formula & case & theory & remark & result \\
\hline
aqueous Si(OH)$_2$F-OSi(OH)$_3$ + HCl reaction (Si–O cleavage, SiO$_2$ cluster model) & 3 further explicit waters, etchant at 1 mol/L, its parts already together, associative path & LC-ωPBE-D3(BJ)/SMD//B3LYP-D4 & this method missed its lab check; the change with temperature is unreliable & log10 of the Eyring rate per bond in s⁻¹ (80 °C, 1 mol/L of preassociated etchant) -1.1 \\
the aqueous cleavage of the Ge-Si bond of Ge(SiH3)(OH)2-SiH3 (a cluster model of SiGe) by NH2O⁻ & 3 further explicit waters, etchant at 1 mol/L, associative path & r²SCAN-D4/SMD//B3LYP-D4 & this method missed its lab check; the change with temperature is unreliable; ωB97M-V's barriers for Ge and SiGe are far above those from measured etch rates & log10 of the Eyring rate per bond in s⁻¹ (80 °C, 1 mol/L of etchant) -0.4 \\
Si(NH$_2$)$_3$-N(SiH$_3$)$_2$ + H$_3$O⁺ acid hydrolysis reaction in water (Si–N cleavage, silicon nitride cluster model) & 3 further explicit waters, etchant at 1 mol/L, associative path & r²SCAN-D4/SMD//B3LYP-D4 & this method missed its lab check; the change with temperature is unreliable; probably overstates the barrier, as another protonated group would leave first; ωB97M-V's Si-N barriers are far below those from measured etch rates & log10 of the Eyring rate per bond in s⁻¹ (80 °C, 1 mol/L of etchant) 2.2; log10 of the Eyring rate per bond in s⁻¹ (160 °C, 1 mol/L of etchant) 3.9 \\
the aqueous cleavage of the Si-N bond of Si(OH)3-NHSi(OH)3 (a cluster model of silicon nitride) by water & 3 further explicit waters, in pure water, associative path & r²SCAN-D4/SMD//B3LYP-D4 & this method missed its lab check; the change with temperature is unreliable; ωB97M-V's Si-N barriers are far below those from measured etch rates & log10 of the Eyring rate per bond in s⁻¹ (80 °C, in pure water) 3.4; log10 of the Eyring rate per bond in s⁻¹ (160 °C, in pure water) 3.2 \\
the aqueous oxidation of the Si-Si bond of SiH2(OH)-Si(SiH3)3 (a cluster model of silicon) by H2O2 & 3 further explicit waters, etchant at 1 mol/L, multistep oxidation & r²SCAN-D4/SMD//B3LYP-D4 & this method missed its lab check; the change with temperature is unreliable & log10 of the Eyring rate per bond in s⁻¹ (80 °C, 1 mol/L of etchant) 2.8 \\
the aqueous oxidation of the Si-Si bond of SiH2(OH)-Si(OH)3 (a cluster model of silicon) by HO2⁻ & 3 further explicit waters, etchant at 1 mol/L, multistep oxidation & PBE0-D3(BJ)/SMD//B3LYP-D4 & this method missed its lab check; the change with temperature is unreliable & log10 of the Eyring rate per bond in s⁻¹ (80 °C, 1 mol/L of etchant) 7.5 \\
F⁻-induced Ge–Si bond scission in the SiGe model cluster GeF$_3$-SiH$_3$ in water & 3 further explicit waters, etchant at 1 mol/L, associative path & ωB97M-V/C-PCM//B3LYP-D4 & this method missed its lab check; the change with temperature is unreliable; ωB97M-V's barriers for Ge and SiGe are far above those from measured etch rates & log10 of the Eyring rate per bond in s⁻¹ (80 °C, 1 mol/L of etchant) -10.6 \\
attack of aqueous Cl⁻ on the oxide of SiGe (modeled by the Ge(OH)$_3$-OSiH$_3$ cluster) with rupture of the Ge–O bond & 3 further explicit waters, etchant at 1 mol/L, associative path & PBE0-D3(BJ)/SMD//B3LYP-D4 & this method missed its lab check; the change with temperature is unreliable & log10 of the Eyring rate per bond in s⁻¹ (80 °C, 1 mol/L of etchant) -0.1 \\
the aqueous cleavage of the Si-O bond of Si(OSiH3)2(SiH3)-OSiH3 (a cluster model of silicon's native oxide) by OH⁻ & 3 further explicit waters, etchant at 1 mol/L, associative path & ωB97M-V/C-PCM//B3LYP-D4 & this method missed its lab check; the change with temperature is unreliable & log10 of the Eyring rate per bond in s⁻¹ (80 °C, 1 mol/L of etchant) 4.4 \\
hydrolytic Si–O bond cleavage in the zirconium silicate cluster Si(OH)$_3$-OZr(OH)$_3$ with aqueous H$_3$O⁺ as the acid & 3 further explicit waters, etchant at 1 mol/L, associative path & LC-ωPBE-D3(BJ)/SMD//B3LYP-D4 & this method missed its lab check; the change with temperature is unreliable; the metal has fewer neighbors than in many solids, so may react far more easily than its film; the metal may hold too few waters; forms with a further bridge, which can be much lower, were left out & log10 of the Eyring rate per bond in s⁻¹ (80 °C, 1 mol/L of etchant) 1.5; log10 of the Eyring rate per bond in s⁻¹ (160 °C, 1 mol/L of etchant) 3.4 \\
splitting of the germanium model compound GeH(GeH$_3$)(OH)-GeH$_3$ at the Ge-Ge bond by the OH⁻ anion in water & 3 further explicit waters, etchant at 1 mol/L, associative path & LC-ωPBE-D3(BJ)/SMD//B3LYP-D4 & this method missed its lab check; the change with temperature is unreliable; ωB97M-V's barriers for Ge and SiGe are far above those from measured etch rates & log10 of the Eyring rate per bond in s⁻¹ (80 °C, 1 mol/L of etchant) -2.0 \\
aqueous cleavage of the Si-As bond of SiH2(OH)-AsH2 (a cluster model of arsenic-doped silicon) by OH⁻ & 3 further explicit waters, etchant at 1 mol/L, associative path & DLPNO-CCSD(T)/CBS//B3LYP-D4 plus ωB97M-V/SMD solvation & this method missed its lab check; the change with temperature is unreliable & log10 of the Eyring rate per bond in s⁻¹ (80 °C, 1 mol/L of etchant) 3.7 \\
the aqueous cleavage of the As-O bond of As(OH)2-OAs(OH)2 (a cluster model of the native oxide of a III-V compound of As) by HCl & 3 further explicit waters, etchant at 1 mol/L, its parts already together, direct path with no adduct & r²SCAN-D4/SMD//B3LYP-D4 & this method missed its lab check; the change with temperature is unreliable & log10 of the Eyring rate per bond in s⁻¹ (80 °C, 1 mol/L of preassociated etchant) 5.4 \\
the aqueous cleavage of the Si-N bond of Si(NHSiH3)3-NH2 (a cluster model of silicon nitride) by OH⁻ & 3 further explicit waters, etchant at 1 mol/L, associative path & LC-ωPBE-D3(BJ)/SMD//B3LYP-D4 & this method missed its lab check; the change with temperature is unreliable; ωB97M-V's Si-N barriers are far below those from measured etch rates & log10 of the Eyring rate per bond in s⁻¹ (80 °C, 1 mol/L of etchant) 2.3 \\
Si–N bond cleavage by H2O, aided by H$_2$PO$_4$⁻(aq), in the Si(NH$_2$)$_2$(OH)-NHSiH$_3$ cluster model of silicon nitride & 3 further explicit waters, etchant at 1 mol/L, associative path & LC-ωPBE-D3(BJ)/SMD//B3LYP-D4 & this method missed its lab check; the change with temperature is unreliable; probably overstates the barrier, as another protonated group would leave first; ωB97M-V's Si-N barriers are far below those from measured etch rates & log10 of the Eyring rate per bond in s⁻¹ (80 °C, 1 mol/L of etchant) 5.1; log10 of the Eyring rate per bond in s⁻¹ (160 °C, 1 mol/L of etchant) 6.4 \\
aqueous Y(OH)$_2$(H$_2$O)-OY(OH)$_2$(H$_2$O) + HCl reaction (Y–O cleavage, Y$_2$O$_3$ cluster model) & 3 further explicit waters, etchant at 1 mol/L, its parts already together, a path on which the metal first binds the new group & ωB97M-V/C-PCM//B3LYP-D4 & this method missed its lab check; the change with temperature is unreliable; the metal has fewer neighbors than in many solids, so may react far more easily than its film; the metal may hold too few waters; ωB97M-V's barriers on metals are below measured ones; forms with a further bridge, which can be much lower, were left out & log10 of the Eyring rate per bond in s⁻¹ (80 °C, 1 mol/L of preassociated etchant) 5.1 \\
the aqueous cleavage of the Sn-O bond of Sn(OH)3-OSn(OH)3 (a cluster model of SnO2) by two HF & 3 further explicit waters, etchant at 1 mol/L, its parts already together, a path on which the metal first binds the new group & PBE0-D3(BJ)/SMD//B3LYP-D4 & this method missed its lab check; the change with temperature is unreliable; the metal has fewer neighbors than in many solids, so may react far more easily than its film; the metal may hold too few waters; ωB97M-V's barriers on metals are below measured ones; forms with a further bridge, which can be much lower, were left out & log10 of the Eyring rate per bond in s⁻¹ (80 °C, 1 mol/L of preassociated etchant) 3.4 \\
hydrolysis of the In–As bond in the InAs cluster model InCl$_2$(H$_2$O)-AsH$_2$ by H2O in aqueous solution & 3 further explicit waters, in pure water, hydrolysis & r²SCAN-D4/SMD//B3LYP-D4 & this method missed its lab check; the change with temperature is unreliable; the metal has fewer neighbors than in many solids, so may react far more easily than its film; the metal may hold too few waters; ωB97M-V's barriers on metals are below measured ones & log10 of the Eyring rate per bond in s⁻¹ (80 °C, in pure water) 0.6; log10 of the Eyring rate per bond in s⁻¹ (160 °C, in pure water) 1.2 \\
the aqueous cleavage of the Si-O bond of SiH(OH)2-OSiH3 (a cluster model of hydrogen silsesquioxane) by F⁻ & 3 further explicit waters, etchant at 1 mol/L, associative path & LC-ωPBE-D3(BJ)/SMD//B3LYP-D4 & this method missed its lab check; the change with temperature is unreliable & log10 of the Eyring rate per bond in s⁻¹ (80 °C, 1 mol/L of etchant) 1.8 \\
oxidation of the Si–Si bond in the silicon cluster model SiH(SiH$_3$)$_2$–SiH$_3$ by aqueous peracetic acid & 3 further explicit waters, etchant at 1 mol/L, one-step oxidation & r²SCAN-D4/SMD//B3LYP-D4 & this method missed its lab check; the change with temperature is unreliable & log10 of the Eyring rate per bond in s⁻¹ (80 °C, 1 mol/L of etchant) 1.4 \\
OH⁻ attack on a GeH$_2$(SiH$_3$)-SiH$_3$ cluster representing SiGe with Ge–Si bond rupture in aqueous medium & 3 further explicit waters, etchant at 1 mol/L, direct path with no adduct & ωB97M-V/C-PCM//B3LYP-D4 & this method missed its lab check; the change with temperature is unreliable; ωB97M-V's barriers for Ge and SiGe are far above those from measured etch rates & log10 of the Eyring rate per bond in s⁻¹ (80 °C, 1 mol/L of etchant) -5.8 \\
the aqueous cleavage of the Si-N bond of Si(OH)3-NHSiH3 (a cluster model of silicon nitride) by water (helped by H3PO4) & 3 further explicit waters, etchant at 1 mol/L, associative path & r²SCAN-D4/SMD//B3LYP-D4 & this method missed its lab check; the change with temperature is unreliable; ωB97M-V's Si-N barriers are far below those from measured etch rates & log10 of the Eyring rate per bond in s⁻¹ (80 °C, 1 mol/L of etchant) 5.9; log10 of the Eyring rate per bond in s⁻¹ (160 °C, 1 mol/L of etchant) 5.2 \\
the aqueous cleavage of the Ge-Cl bond of Ge(OH)3-Cl by water & 3 further explicit waters, in pure water, associative path & LC-ωPBE-D3(BJ)/SMD//B3LYP-D4 & this method missed its lab check; the change with temperature is unreliable & log10 of the Eyring rate per bond in s⁻¹ (80 °C, in pure water) 6.5; log10 of the Eyring rate per bond in s⁻¹ (160 °C, in pure water) 5.9 \\
the aqueous cleavage of the Ge-Si bond of GeH(OH)2-SiH3 (a cluster model of SiGe) by HF2⁻ & 3 further explicit waters, etchant at 1 mol/L, direct path with no adduct & r²SCAN-D4/SMD//B3LYP-D4 & this method missed its lab check; the change with temperature is unreliable; ωB97M-V's barriers for Ge and SiGe are far above those from measured etch rates & log10 of the Eyring rate per bond in s⁻¹ (80 °C, 1 mol/L of etchant) -8.5 \\